{"compound": "complex of Ti_W and a nearby H adatom in unsupported monolayer 2H-WS2", "method": "r2SCAN+rVV10", "lowest-energy charge state for a mid-gap Fermi level [e]": -1}
{"compound": "interstitial Ni inside the layer in free-standing monolayer InSe", "method": "HSE06", "lowest-energy charge state for a mid-gap Fermi level [e]": 1, "highest stable charge state [e]": 1, "minimum stable charge state [e]": 0.00}
{"compound": "sulfur adatom defect on an unsupported 2H-MoS2 monolayer with 4% in-plane biaxial tensile strain", "method": "r2SCAN+rVV10", "lowest-energy charge state for a mid-gap Fermi level [e]": 0.00}
{"compound": "V_N–C_B pair in isolated 1L h-BN", "method": "r2SCAN+rVV10", "lowest-energy charge state for a mid-gap Fermi level [e]": 0.00}
{"compound": "free-standing 1T-PtSe2 monolayer with Ag at the Pt site", "method": "dielectric-dependent range-separated hybrid r2SCAN", "lowest-energy charge state for a mid-gap Fermi level [e]": 0.00, "highest stable charge state [e]": 1, "minimum stable charge state [e]": -1}
{"compound": "O adsorbed on free-standing single-layer 2H-MoTe2", "method": "rev-vdW-DF2", "lowest-energy charge state for a mid-gap Fermi level [e]": 0.00}
{"compound": "an adatom of Bi on free-standing monolayer 2H-WSe2", "method": "HSE06", "lowest-energy charge state for a mid-gap Fermi level [e]": 0.00, "highest stable charge state [e]": 1, "minimum stable charge state [e]": 0.00}
{"compound": "freestanding 1T-SnS2 monolayer with one H adatom", "method": "HSE06", "lowest-energy charge state for a mid-gap Fermi level [e]": 1, "highest stable charge state [e]": 1, "minimum stable charge state [e]": -1}